First-principles data

formula  system  method  remark  activation energy E_a (reference: reactants adsorbed separately) [eV]
Langmuir–Hinshelwood step cyclo[C(CHCH)CHCHCHCHCH](a) + O(a) → cyclo[C(CHC)CHCHCHCHCH](a) + OH(a) over Mo(111)  -  rev-vdW-DF2  this method missed its lab check  0.64
reaction Rh(MeCp)* + H* → Rh* + MeCpH* on Rh(211)  MeCpH: 1-methylcyclopentadiene  RPBE//rev-vdW-DF2  the saddle is only one stage's, and another may be higher; the barrier may be too low, as DFT didn't follow the whole path; DFT didn't follow the whole path  1.66
the reaction TiCpCl3* + Al(CH3)2Cl* → TiCpCl2* + Al(CH3)2Cl2* on Al-terminated Al3Ti(110)  -  rev-vdW-DF2  this method missed its lab check; an adsorbate has partly split; only an estimate, as no saddle converged; the top lies below the separated reactants or products  -0.09
conversion of hexafluoroacetylacetonate and HCOOH to hexafluoroacetylacetone (enol) and HCOO on iridium (211) (all species adsorbed)  Hhfac: hexafluoroacetylacetone (enol), hfac: hexafluoroacetylacetonate  rev-vdW-DF2  this method missed its lab check  0.41